detailed balance with unit sticking on rev-vdW-DF2 run on NiI2 surface species on a NiSi2(111) slab with silicon termination (remark: this method missed its lab check on binding energies) finished: log10 k_des(200 °C) in s⁻¹ = -20.1, log10 k_des(300 °C) in s⁻¹ = -13.6, log10 k_des(400 °C) in s⁻¹ = -9.0
r²SCAN+rVV10 run on (Li, P)-codoped w-AlN with Li on 4.17% and P on 4.17% of cation sites, zero pressure, one Al44Li2P2N48 SQS finished: volume per cation site = 20.64 Å3, axial ratio c/a = 1.603, mean wurtzite internal parameter u = 0.3817
HSE06 on r²SCAN geometries run on amorphous In-Ga oxide (In:Ga = 1:5), Ga atom (bonded to 5 O; to 4 O without the defect; 3.89 Å from the defect) at an O vacancy holding one H (charge -1; as H on metal; the missing O was bonded to 3 Ga; nearest metals Ga at 2.1 Å, Ga at 2.2 Å, Ga at 2.3 Å, Ga at 3.1 Å and Ga at 3.7 Å) (remark: such values missed their lab check; a learned potential made the glass; metals trap two of the electrons, and in HSE06 such forms are almost never as stable as charge +1; includes a lasting rearrangement of the glass) finished: ⁷¹Ga quadrupolar coupling constant C_Q = 24.6 MHz
RPBE//rev-vdW-DF2 run on surface reaction CHCHCC_ads → C2H2_ads + C2_ads over Mo(111) finished: E_a from the adsorbed reactant = 0.58 eV
r²SCAN run on B13C2 (space group R-3m), r2SCAN structure finished: average Fermi velocity = 3.96 ×10⁵ m/s
r²SCAN + T-matrix and Boltzmann transport run on zinc-blende AlAs (space group F-43m), B on As's site, charge -2, no free-carrier scattering (remark: this method missed its lab check on dopants that give free carriers; the defect's scattering is probably a little low) finished: number density of defects degrading the 300 K lattice thermal conductivity by 10% = 6.6e+18 cm⁻³, number density of defects degrading the 300 K lattice thermal conductivity by 50% = 1e+20 cm⁻³
LAK + Boltzmann transport with a constant mean free path run on Na2CdSn (space group P6_3/mmc), after r2SCAN structural relaxation (remark: the same calculation in r2SCAN missed its lab check; its Fermi surface is small, so slight doping could change this greatly; so anisotropic that a polycrystal's value can lie far from the mean) finished: apparent carrier density 1/(e·abs(⟨R_H⟩)) at 295 K = 0.0374 ×10²² cm⁻³, μ_H/λ at 295 K (mean free path λ in nm) = 4.70 cm²/Vs
r²SCAN with HSE06 band edges run on sinoite (Si2ON2), Si-site Li, best-case growth conditions for incorporation, μ_Li = -1.67 eV and μ_Si = -1.6 eV with the elemental standard states as zero (remark: an unsure finite-size correction; not checked against measurements) finished: defect formation energy at the valence band maximum (q = +3) = 5.79 eV, defect formation energy at the valence band maximum (q = -3) = 15.74 eV
ωB97M-V//ωB97X-D3(BJ) run on the gas-phase dissociation GaHFCl⁺ → GaHF⁺ + Cl (remark: not checked against measurements) finished: energy of dissociation at 0 K = 0.79 eV
RPBE run on Pt (space group Fm-3m), Mn substitutional (remark: the same calculation in PBEsol missed its lab check) finished: relaxation volume = -1.4 Å3, slope of the defect formation energy versus biaxial strain in the (111) plane (tensile positive) = 15 meV/%, dE_f/dε (uniaxial stress ∥ [100], tensile ε > 0) = 4 meV/%
ωB97X-D3(BJ) run on gaseous MoCl2(NH2)⁺, triplet, cation of: amidodichloromolybdenum finished: energy of zero-point vibrations = 0.765 eV, minimum harmonic frequency ω_min = 40 1/cm, highest ν_harm = 3560 1/cm
r²SCAN run on wurtzite AlN with Mg on 8.33% of the cation sites and Hf on 8.33% of the cation sites, (0001) film at +2% biaxial strain, one quasi-random Al40Mg4Hf4N48 cell (remark: not checked against measurements) finished: stiffened longitudinal acoustic velocity along c = 8.75 km/s
LAK on r²SCAN geometries run on amorphous InGaZnO4 with a low mass density of 4.75 g cm⁻³, O atom (bonded to 2 In and 2 Zn; 2.86 Å from the defect) at an O vacancy holding two H (charge +2; as one H on metal and a hydroxyl; the missing O was bonded to 1 In and 3 Zn; nearest metals Zn at 1.9 Å, In at 1.9 Å, Zn at 2.0 Å, Zn at 3.1 Å and Zn at 3.2 Å) (remark: such values missed their lab check; a learned potential made the glass) finished: ¹⁷O quadrupole coupling C_Q (eQV_zz/h) = -2.37 MHz
CCSD(T)//ωB97X-D3(BJ) run on the gas-phase dissociative electron attachment e⁻ + IrH2F2 → IrHF2⁻ + H (remark: not checked against measurements) finished: E_th (thermochemical, 0 K) = 0.10 eV
r²SCAN+rVV10 run on adsorbed SiCl4 on the Si0.5Ge0.5(100)-2×1 surface with singly Cl-terminated dimers (one Cl per dimer atom), non-dissociative adsorption, θ = 0.82 nm⁻² (remark: one random arrangement of the alloy) finished: minimum nonbonded Cl(ads)···Cl(surf) distance = 3.60 angstrom, maximum change in Si–Cl bond length upon adsorption = 0.003 angstrom
ωB97M-V//r²SCAN+rVV10 run on RuO4(ads) on bare monoclinic-phase WO3(001), non-dissociative adsorption, θ = 0.92 nm⁻² (remark: not checked against measurements) finished: E_slab+ads − E_slab − E_ads,free = -0.78 eV